Simulation summary

B3 aluminum phosphide (-1% biaxial strain in the (110) plane) was studied in DFT (LDA), where its ΔE vs. the undeformed cell equals 2.323 meV/atom and its mean in-plane normal stress in the tension-positive convention equals -1.819 GPa. Within MACE-MPA-0 (machine-learned potential), Ti5C2N3 (R-3m) (+1% biaxial strain in the (0001) plane) is found to have a ΔE vs. the undeformed cell of 3.214 meV/atom and a mean in-plane normal stress in the tension-positive convention of 5.172 GPa. Within SevenNet-0+D3(BJ) (machine-learned potential), HfTi3O8 (P-4m2) (-0.5% biaxial strain in the (100) plane) is found to have a ΔE vs. the undeformed cell of 0.548 meV/atom and a mean in-plane normal stress in the tension-positive convention of -1.459 GPa. Within PET-OMAD-S (machine-learned potential), LiSbTe2 (R-3m) (-2% biaxial strain in the (0001) plane) is found to have a ΔE vs. the undeformed cell of 4.822 meV/atom and a mean in-plane normal stress in the tension-positive convention of -1.434 GPa. Rb2CdHfSe4 (rubidium cadmium hafnium selenide) (P-6m2) (-0.75% biaxial strain in the (0001) plane) was studied in rev-vdW-DF2, where its ΔE vs. the undeformed cell equals 0.762 meV/atom and its mean in-plane normal stress in the tension-positive convention equals -0.492 GPa. PbSnBr2I2 (Pm) (+2.4% biaxial strain in the (001) plane, other dimensions held) was studied in rev-vdW-DF2, where its ΔE vs. the undeformed cell equals 4.737 meV/atom and its mean in-plane normal stress in the tension-positive convention equals 0.781 GPa. Within GFN1-xTB (tight binding), AlIn3N4 (Cm) (-0.75% biaxial strain in the (010) plane) is found to have a ΔE vs. the undeformed cell of 0.757 meV/atom and a mean in-plane normal stress in the tension-positive convention of -1.018 GPa. Within DFT-PBE, an isolated sheet of CaSn3O4 (calcium tin oxide) (+1% biaxial strain in its plane) is found to have a ΔE vs. the undeformed cell of 0.916 meV/atom and a mean in-plane stress (σxx + σyy)/2 (negative in compression) of 0.510 N/m. Within DFT (LDA), ordered In2S2.5Se0.5 (C2) (+1% uniaxial strain along [100]) is found to have a ΔE vs. the undeformed cell of 0.494 meV/atom and a tension-positive uniaxial stress of 0.718 GPa. Within revPBE+D3, In3PSb2 (Imm2) (-1.5% uniaxial strain along [100]) is found to have a ΔE vs. the undeformed cell of 1.337 meV/atom and a tension-positive uniaxial stress of -0.960 GPa. Within CHGNet 0.3.0 (machine-learned potential), Bi2RuFeO6 (bismuth ruthenium iron oxide) (R3) (+0.8% uniaxial strain along [0001]) is found to have a ΔE vs. the undeformed cell of 0.119 meV/atom and a tension-positive uniaxial stress of 0.364 GPa. Within SevenNet-l3i5 (machine-learned potential), GaAl2F9 (gallium aluminum fluoride) (P4/mmm) (-1% uniaxial strain along [110]) is found to have a ΔE vs. the undeformed cell of 0.576 meV/atom and a tension-positive uniaxial stress of -1.454 GPa. Within MACE-MPA-0+D3(BJ) (machine-learned potential), ordered GeS1.75Se0.25 (P3m1) (+3% biaxial strain in the (0001) plane, other dimensions held) is found to have a ΔE vs. the undeformed cell of 20.82 meV/atom and a mean in-plane normal stress in the tension-positive convention of 5.072 GPa. Within PET-OMat-S (machine-learned potential), the Mn-Zn-Al compound Mn2ZnAl (P4/mmm) (+0.8% uniaxial strain along [001]) is found to have a ΔE vs. the undeformed cell of 0.321 meV/atom and a tension-positive uniaxial stress of 0.873 GPa. KCaCO3F (P-6m2) (-2.4% biaxial strain in the (0001) plane) was studied in DFT-PBEsol, where its ΔE vs. the undeformed cell equals 7.842 meV/atom and its mean in-plane normal stress in the tension-positive convention equals -3.542 GPa. GeSiN2O (P21) (+1.5% biaxial strain in the (100) plane) was studied in DFT-PBE, where its ΔE vs. the undeformed cell equals 4.173 meV/atom and its mean in-plane normal stress in the tension-positive convention equals 3.357 GPa. Cd6Se5Te (R3) (+2% uniaxial strain along [0001], other dimensions held) was studied in MACE-MPA-0 (machine-learned potential), where its ΔE vs. the undeformed cell equals 2.540 meV/atom and its tension-positive uniaxial stress equals 1.290 GPa. Within PET-OMat-S (machine-learned potential), wurtzite InSb (P63mc) (+3.6% uniaxial strain along [11-20], other dimensions held) is found to have a ΔE vs. the undeformed cell of 8.810 meV/atom and a tension-positive uniaxial stress of 2.050 GPa. Mn3Ni2AgP3 (Amm2) (+0.8% biaxial strain in the (001) plane) was studied in MACE-MPA-0 (machine-learned potential), where its ΔE vs. the undeformed cell equals 0.843 meV/atom and its mean in-plane normal stress in the tension-positive convention equals 1.294 GPa. ScHf4N5 (scandium hafnium nitride) (I4/m) (-3% uniaxial strain along [110], other dimensions held) was studied in SevenNet-l3i5 (machine-learned potential), where its ΔE vs. the undeformed cell equals 14.70 meV/atom and its tension-positive uniaxial stress equals -13.93 GPa. Within DFT-PBE, Zn2SSe (P3m1) (+3% biaxial strain in the (0001) plane, other dimensions held) is found to have a ΔE vs. the undeformed cell of 16.46 meV/atom and a mean in-plane normal stress in the tension-positive convention of 3.908 GPa. Within Stillinger-Weber (force field), ordered CdS0.5Se0.5 (P3m1) (+1.5% uniaxial strain along [0001]) is found to have a ΔE vs. the undeformed cell of 1.793 meV/atom and a tension-positive uniaxial stress of 1.443 GPa. ZrPCl (P3m1) (+0.8% biaxial strain in the (0001) plane) was studied in PBE+D3(BJ), where its ΔE vs. the undeformed cell equals 1.010 meV/atom and its mean in-plane normal stress in the tension-positive convention equals 0.960 GPa. WMoSi2C4 (P3m1) (+1% biaxial strain in the (0001) plane, other dimensions held) was studied in PET-OMAD-S (machine-learned potential), where its ΔE vs. the undeformed cell equals 3.415 meV/atom and its mean in-plane normal stress in the tension-positive convention equals 4.678 GPa. perovskite magnesium metagermanate (Pnma) (-3% uniaxial strain along [001]) was studied in DFT-PBEsol, where its ΔE vs. the undeformed cell equals 8.102 meV/atom and its tension-positive uniaxial stress equals -9.025 GPa. Within MACE-MPA-0 (machine-learned potential), ordered TaAs0.5P0.5 (Imm2) (+3% uniaxial strain along [010]) is found to have a ΔE vs. the undeformed cell of 12.12 meV/atom and a tension-positive uniaxial stress of 7.918 GPa. Within EAM (force field), 3C-silver (+2% uniaxial strain along [001]) is found to have a ΔE vs. the undeformed cell of 1.203 meV/atom and a tension-positive uniaxial stress of 1.165 GPa. Within Tersoff (force field), SiO2 (P1) (+2% biaxial strain in the (001) plane, other dimensions held) is found to have a ΔE vs. the undeformed cell of 6.483 meV/atom and a mean in-plane normal stress in the tension-positive convention of 2.712 GPa. NbMo3C2N2 (Pm) (-0.8% biaxial strain in the (010) plane) was studied in PET-MAD-S 1.6 (machine-learned potential), where its ΔE vs. the undeformed cell equals 2.838 meV/atom and its mean in-plane normal stress in the tension-positive convention equals -5.184 GPa. Zr2TaMoC4 (zirconium tantalum molybdenum carbide) (C2/m) (-3% biaxial strain in the (100) plane) was studied in PET-OMat-S (machine-learned potential), where its ΔE vs. the undeformed cell equals 36.99 meV/atom and its mean in-plane normal stress in the tension-positive convention equals -17.42 GPa. Zr3N (zirconium nitride) (R-3c) (-0.75% biaxial strain in the (0001) plane) was studied in PBE+rVV10L (remark: doubtful: it includes the strain energy of another functional's geometry), where its ΔE vs. the undeformed cell equals 4.837 meV/atom. Within MACE-MPA-0 (machine-learned potential), ZrTiVN3 (P3m1) (-3% biaxial strain in the (11-20) plane) is found to have a ΔE vs. the undeformed cell of 26.66 meV/atom and a mean in-plane normal stress in the tension-positive convention of -15.05 GPa.